Computed values

the gas-phase reaction Ta(CH2Ph)Cl4 → TaCl4 + CH2Ph was studied in PBE0-D3(BJ), where its Ta-C distance to the leaving ligand in the reactant equals 2.170 Å, its total Wiberg-Mayer bond order to the leaving ligand equals 0.81, its relaxed force constant of the bond that breaks equals 175 N/m, its Bader charge on the leaving ligand in the reactant equals -0.28 e and its electronic dissociation energy to unrelaxed fragments equals 311 kJ/mol.
the gas-phase reaction TaMe → Ta + Me was studied in PBE0-D3(BJ), where its Ta-C distance to the leaving ligand in the reactant equals 2.063 Å, its total Wiberg-Mayer bond order to the leaving ligand equals 1.08, its relaxed force constant of the bond that breaks equals 252 N/m, its Bader charge on the leaving ligand in the reactant equals -0.45 e and its electronic dissociation energy to unrelaxed fragments equals 293 kJ/mol.